[PBE+U] LiSnVO4 (space group Imma): net magnetic moment = 0.0 μB/atom
[PBEsol] Li3In (space group Fm-3m), on the lattice of Li3Hg: lowest optical phonon at the zone centre (negative if imaginary) = 222.0 cm⁻¹
[PBE] ZrOTe (space group I-4m2) (remark: doubtful: it includes the strain energy of another functional's geometry): formation energy = -1.1 eV/atom
[PBE] MgPb2S2Se (space group Immm), (001)-plane biaxial strain: -2.4%: lattice constant a = 3.973 Å, lattice constant b = 5.747 Å, lattice constant c = 12.72 Å, density = 6.653 g/cm³, mean distance to the nearest neighbour = 2.781 Å, shortest distance from Mg to its first shell of neighbours = 2.668 Å
[LDA] SrHg (space group Pm-3m): density of states within about 0.2 eV of the Fermi level = 0.574 states/eV per atom, mean Fermi velocity = 6.649 10⁵ m/s
[PBEsol] Pt2SSe (space group P-6m2): density = 12.04 g/cm³, mean distance to the nearest neighbour = 2.587 Å, lattice constant a = 3.812 Å, lattice constant c = 5.496 Å, mean distance from the Pt site to its 8 nearest neighbours = 2.633 Å
[TPSS] YGaN2 (space group R-3m): mean electron effective mass = 0.41 m_e
[optB88-vdW] Li4AgBr5 (space group I4/mmm), at 1 GPa: hole mass (harmonic mean over directions) = 0.511 m_e